## the aqueous cleavage of the Ti-N bond of Ti(OH)3-NHTi(OH)3 (a cluster model of the oxidised surface of a nitride of Ti) by water (helped by NH3), 3 further explicit waters, etchant at 1 mol/L, hydrolysis
r2SCAN-D4/SMD//B3LYP-D4 results
remark: this method missed its lab check; the metal has fewer neighbors than in many solids, so may react far more easily than its film; the metal may hold too few waters; ωB97M-V's barriers on metals are below measured ones; forms with a further bridge, which can be much lower, were left out
largest free energy barrier at 25 °C measured from the reactants or any preceding minimum: 11.7 kJ/mol
lg(k/s⁻¹) per bond from Eyring theory at 25 °C and c(etchant) = 1 mol/L: 10.7

## Si-O hydrolysis step in acidic wet etching of SiO2 (modeled by the Si(OSiH3)(OH)2-OSiH3 cluster) with aqueous H3O⁺, associative alternative to the lowest reaction path identified, at 1 M etchant with 6 more explicit waters
ωB97M-V/C-PCM//B3LYP-D4 results
remark: this method missed its lab check; probably too high, as the hydronium must stay beside the bond
largest free energy barrier at 25 °C measured from the reactants or any preceding minimum: 88.7 kJ/mol